rSCAN gives Cd$_8$Se$_3$Te$_5$ (Pm, no. 6) a computed widest gap in the density of states around E$_F$ of 0.692 eV and a computed occupied-unoccupied gap of 0.692 eV.